Computed values

YInS$_{2}$ (R3m, No. 160) | HSE06 hybrid DFT | computed E$_{gap}$: 1.3 eV
NiAs-type IrSn (P6$_{3}$/mmc, No. 194) | r2SCAN meta-GGA | N(E) within ~0.2 eV of E$_{F}$: 0.368 states/eV per atom | mean Fermi velocity ⟨v$_{F}$⟩: 8.485 10⁵ m/s
Ti3Ta2NbRu6 (I4/mmm), neutral Ru vacancy (next to 2 Nb, 2 Ta and 4 Ti), 24-atom cell | rev-vdW-DF2 | N(E) within ~0.4 eV of E$_{F}$: 0.775 states/eV per atom
Au$_{4}$Ag$_{5}$InSn$_{2}$ (P3m1, No. 156), gallium replacing tin (Ga$_\text{Sn}$) (site 1 of 2), substituted fraction x = 1/8 | HSE06 hybrid DFT | N(E) within ~0.4 eV of E$_{F}$: 0.264 states/eV per atom
Cs$_{2}$TeI$_{4}$ (I4/mmm, No. 139) | DFT (PBEsol) | elastic constant C$_{13}$: 4.83 GPa | elastic constant C$_{33}$: 12.01 GPa | elastic constant C$_{44}$: 4.97 GPa | Poisson's ratio (Hill): 0.246 | longitudinal sound velocity v$_{l}$ (polycrystalline): 1.815 km/s | polycrystalline transverse sound velocity: 1.053 km/s
Cs$_{3}$PtO$_{4}$ (I4/mmm, No. 139), selenium replacing oxygen (Se$_\text{O}$), substituted fraction x = 1/16 | r2SCAN meta-GGA | N(E) within ~0.4 eV of E$_{F}$: 0.948 states/eV per atom
Ti$_{2}$CoNi$_{3}$Al$_{10}$ (Amm2, No. 38) | rVV10 (remark: doubtful: it includes the strain energy of another functional's geometry) | formation enthalpy: -0.5 eV atom⁻¹
MgPd$_{3}$Au$_{3}$ (P6$_{3}$/m, No. 176), copper replacing palladium (Cu$_\text{Pd}$), substituted fraction x = 1/12 | HSE06 hybrid DFT (remark: doubtful: it includes the strain energy of another functional's geometry) | substitution energy E$_{sub}$: 0.4 eV
barium hexafluoridorhodate(IV) (BaRhF$_{6}$) (R$\bar{3}$m, No. 166) | optPBE-vdW | N(E) within ~0.4 eV of E$_{F}$: 0.635 states/eV per atom | spin polarisation of the electronic states near the Fermi level: -57.25 % | highest spin magnetic moment among all atomic sites: 0.662 μ_B
ScRh$_{6}$Ga$_{5}$ (Cmmm, No. 65), (010) surface, thickness t = 19.2 Å | optB88-vdW (remark: doubtful: it includes the strain energy of another functional's geometry) | surface formation energy: 1.4 J/m2
VMo (Fd$\bar{3}$m, No. 227) | DFT (PBEsol) | N(E) within ~0.4 eV of E$_{F}$: 0.842 states/eV per atom
LaSc$_{5}$Al$_{4}$ (P4/mmm, No. 123), yttrium replacing lanthanum (Y$_\text{La}$), substituted fraction x = 1/4 | HSE06 hybrid DFT | N(E) within ~0.4 eV of E$_{F}$: 0.491 states/eV per atom